DFT results

| crystal | symmetry | case | theory | result |
|---|---|---|---|---|
| sodium zinc scandium sulfide NaZn2ScS4 | P-3m1, trigonal | temperature: 300 | DFT-r2SCAN | largest principal value of the r2SCAN BTE lattice thermal conductivity tensor at 300 K 7.37 W/(m·K); lattice thermal conductivity along the least conductive direction at 300 K (r2SCAN) 2.07 W/(m·K); ratio of the largest to the smallest principal lattice thermal conductivity at 300 K calculated with r2SCAN 3.6; Tr(κL)/3 of the isotopically pure material at 300 K (BTE, r2SCAN functional) 5.76 W/(m·K); average frequency-normalised phonon broadening at 300 K at the r2SCAN level 1.6 %; wave-like tunneling fraction of the lattice thermal conductivity at 300 K from the Boltzmann transport equation with r2SCAN 4 % |
| ordered Mg0.5Cd0.5SnO3 | R3, rhombohedral | - | a calculation of effective masses (r2SCAN on HSE06's structure, without spin-orbit coupling) | smallest principal effective mass of holes 3.18 m_0; maximum eigenvalue of the hole effective-mass tensor 6.43 m_0; vertical energy spacing from the valence band edge to the next band below 0.07 eV; minimum interband spacing to the next-higher band over near-edge electron states 3.87 eV; smallest separation ΔE_min to the next band for near-edge hole states 0.00 eV |
| barium copper silicide BaCuSi | P-6m2, hexagonal | - | DFT-PBEsol | ρ_calc 5.26 g/cm³; D(EF) 0.75 per eV per atom |
| RhPS | P2_13, cubic | - | r2SCAN+rVV10 | total magnetic moment per atom 0.00 Bohr magnetons per atom |
| thallium silver zirconium telluride TlAgZrTe3 | Cmc2_1, orthorhombic | - | DFT-r2SCAN | total magnetic moment per atom 0.00 Bohr magnetons per atom |
| lithium copper cobalt oxide Li2CuCoO4 | R-3m, rhombohedral | - | PBEsol, harmonic | softest optical mode frequency at q = 0 in GGA-PBEsol (negative if unstable) 73 cm-1; highest zone-centre vibrational frequency in PBEsol neglecting LO–TO splitting 576 cm-1; lowest cell-doubling zone-boundary phonon frequency from PBEsol (imaginary frequencies given as negative) 49 cm-1; PBEsol frequency of the most unstable phonon mode (negative, or 0 if no mode is unstable) 0 cm-1; highest phonon frequency calculated with PBEsol 577 cm-1; mean vibrational frequency calculated with the PBEsol functional 368 cm-1 |
| intermetallic HfCu | P4/nmm, tetragonal | - | DFT-PBEsol | calculated band gap 0.00 eV |
| ScTeCl | C2/m, monoclinic | - | r2SCAN+rVV10 | volume 28.5 Å3/atom |
| Ge2P2Se6 | Pc, monoclinic | gap: HSE06, wavelength: 589, thickness: 500 | r2SCAN+rVV10 with independent particles and HSE06's gap, at long wavelengths | static refractive index in the independent-particle approximation 2.93; static birefringence Δn (IPA) 0.145 |
| potassium magnesium bismuth arsenide KMg4BiAs2 | P4/mmm, tetragonal | - | DFT-HSE06 | calculated minimum direct band gap 1.26 eV |
| Cs3BP2 | P2_1/c, monoclinic | spin-unpolarized | r2SCAN+rVV10 | bulk elastic modulus 15 GPa |
| tantalum gallium boride Ta3GaB4 | P-6m2, hexagonal | - | DFT-r2SCAN | total magnetic moment per atom 0.00 Bohr magnetons per atom |